| crystal | space group | case | method | result |
|---|---|---|---|---|
| C18H12CuS12 | P-1 | +0.75% biaxial strain in the (010) plane | r2SCAN+rVV10 | near-Fermi-level density of states (DOS, window half-width ≈ 0.4 eV) 0.134 states/eV per atom; E<sub>strain</sub> 0.158 meV atom⁻¹; average of the two in-plane principal stresses (tension taken as positive) 0.275 GPa |
| Cu<sub>2</sub>PbSeS<sub>2</sub> | Cc, No. 9 | keeping the Cu<sub>2</sub>GeSeS<sub>2</sub> lattice | r²SCAN | near-Fermi-level density of states (DOS, window half-width ≈ 0.4 eV) 0.376 states/eV per atom; VRH shear modulus G 14.21 GPa; VRH-averaged elastic modulus E 40.90 GPa; ν<sub>VRH</sub> 0.439; speed of sound (longitudinal, polycrystalline) 4.367 km s⁻¹; aggregate shear-wave velocity V<sub>S</sub> 1.440 km s⁻¹ |
| Pb3Au2Zn2P4 | P-3m1 | - | WC | near-Fermi-level density of states (DOS, window half-width ≈ 0.4 eV) 0.199 states/eV per atom |
| Nb<sub>4</sub>Mo<sub>8</sub>IrRh<sub>3</sub> | Cm, No. 8 | -1.5% biaxial strain parallel to (001) | HSE | near-Fermi-level density of states (DOS, window half-width ≈ 0.4 eV) 0.761 states/eV per atom; E<sub>strain</sub> 12.95 meV atom⁻¹; average of the two in-plane principal stresses (tension taken as positive) -8.696 GPa |
| Ti<sub>2</sub>Co<sub>8</sub>Zn<sub>3</sub>InGa<sub>2</sub> | I4/mmm, No. 139 | - | r2SCAN+rVV10 | near-Fermi-level density of states (DOS, window half-width ≈ 0.4 eV) 0.416 states/eV per atom |
| Au3RuF7 | Imm2, no. 44 | - | HSE | near-Fermi-level density of states (DOS, window half-width ≈ 0.4 eV) 0.166 states/eV per atom; spin polarisation near the Fermi level -59.87 %; maximum atom-resolved spin moment 1.457 μB |
| Zr<sub>2</sub>WReS<sub>8</sub> | Pmm2, No. 25 | - | HSE | near-Fermi-level density of states (DOS, window half-width ≈ 0.4 eV) 0.201 states/eV per atom |
| TaNb<sub>2</sub>Co<sub>8</sub>Al | R3m, No. 160 | - | SCAN | near-Fermi-level density of states (DOS, window half-width ≈ 0.4 eV) 0.906 states/eV per atom; spin polarisation near the Fermi level -2.77 %; maximum atom-resolved spin moment 1.311 μB |
| ZrTiN<sub>2</sub> | C2, No. 5 | -3% biaxial strain parallel to (010) | GGA-PBEsol | near-Fermi-level density of states (DOS, window half-width ≈ 0.4 eV) 0.369 states/eV per atom; E<sub>strain</sub> 34.67 meV atom⁻¹; average of the two in-plane principal stresses (tension taken as positive) -18.45 GPa |
| Sc<sub>6</sub>Ru<sub>4</sub>CuAu | I4/mmm, No. 139 | sheared by +4.5% between the [100] and [001] axes | r²SCAN | near-Fermi-level density of states (DOS, window half-width ≈ 0.4 eV) 0.462 states/eV per atom; E<sub>strain</sub> 5.953 meV atom⁻¹; shear stress τ 2.455 GPa |
| Ta<sub>3</sub>O<sub>8</sub> | Pmma, No. 51 | +0.75% [010] uniaxial strain | HSEsol | near-Fermi-level density of states (DOS, window half-width ≈ 0.4 eV) 0.314 states/eV per atom; E<sub>strain</sub> 1.503 meV atom⁻¹; uniaxial tensile stress (negative in compression) 4.717 GPa |
| RuIr<sub>2</sub>Co | Pmmm, No. 47 | spin-parallel state | r²SCAN | near-Fermi-level density of states (DOS, window half-width ≈ 0.4 eV) 0.952 states/eV per atom; spin polarisation near the Fermi level -20.97 %; maximum atom-resolved spin moment 1.879 μB |